Computed values

| compound | space group | case | theory | remark | highest-frequency Γ mode without LO–TO splitting [cm^-1] |
|---|---|---|---|---|---|
| trigonal Ca$_{3}$FeNb$_{2}$O$_{9}$ | P$\bar{3}$m1, #164 | - | PBEsol | without LO-TO splitting | 832 |
| hexagonal BaNiCuSi | P$\bar{6}$m2, #187 | - | PBEsol | without LO-TO splitting | 349 |
| tetragonal Sc$_{4}$IrAu | P4/mmm, #123 | constrained to the Ti$_{4}$IrAu lattice | PET-OMat-S (machine-learned potential) | without LO-TO splitting | 324 |
| hexagonal titanium(II) selenide | P$\bar{6}$m2, #187 | - | PET-OMat-S (machine-learned potential) | without LO-TO splitting | 277 |
| trigonal Cd$_{5}$Hg$_{3}$S$_{8}$ | P3m1, #156 | ε$_{biax}$ = -2% in the (0001) plane | r2SCAN | without LO-TO splitting | 303 |
| orthorhombic Ba$_{2}$PdGe | Amm2, #38 | - | PET-MAD-S 1.6 (machine-learned potential) | without LO-TO splitting | 203 |
| orthorhombic WMoPt$_{2}$ | Pmm2, #25 | - | PET-OMAD-S (machine-learned potential) | without LO-TO splitting | 213 |
| Cr3Si-type Ti$_{3}$Pt | - | external pressure of 4.5 GPa | r2SCAN | without LO-TO splitting | 318 |
| LiRhTe2 | P-3m1 | - | PBEsol | without LO-TO splitting | 327 |
| Pb4CGe3 | P3m1 | - | HSE06 | without LO-TO splitting | 468 |
| cubic Ra$_{2}$ZnSO$_{6}$ | Fm$\bar{3}$m, #225 | - | HSE06 | without LO-TO splitting | 672 |
| monoclinic aluminium selenide | Cc, #9 | ε$_{biax}$ = -2% in the (001) plane | r2SCAN | without LO-TO splitting | 431 |